Calculated properties

Within DFT-r2SCAN, LaInF6 (Fm-3m) is found to have a lattice constant a of 8.814 Å, a density of 3.568 g/cm³, a mean distance to the nearest neighbour of 2.108 Å, a shortest distance from F to its first shell of neighbours of 2.076 Å and a longest distance from F to its first shell of neighbours of 2.331 Å.